Compound; Case; Theory; Remark; ¹⁷O quadrupolar coupling constant C_Q [MHz]; Electric field gradient asymmetry parameter
amorphous InGaZnO4 of low density (4.75 g/cm³); "O atom (bonded to 1 In, 1 Ga and 2 Zn; to 1 In, 1 Ga and 1 Zn without the defect; 3.05 Å from the defect) at an O vacancy (charge +2; the missing O was bonded to 2 In and 1 Ga; nearest metals Ga at 2.0 Å, In at 2.4 Å, Zn at 2.8 Å, Ga at 2.8 Å and In at 2.8 Å)"; DFT-r2SCAN; "such values missed their lab check; a learned potential made the glass; includes a lasting rearrangement of the glass"; -2.47; 0.60